{"formula": "diamond cubic Si", "sg": "Fd-3m", "case": "Ge on Si's site next to Zn on Si's site, charge -1, spin 1/2, about Cs symmetry, nucleus: Si with 4 Si at 2.35 to 2.36 Å, 5.97 Å from the atom with the most spin", "xc": "HSE", "remark": "sensitive to the k-mesh; the isotropic part lacks core polarization", "²⁹Si Fermi contact term [MHz]": -10.6, "b(²⁹Si) (A∥ = a + 2b) [MHz]": -3.49}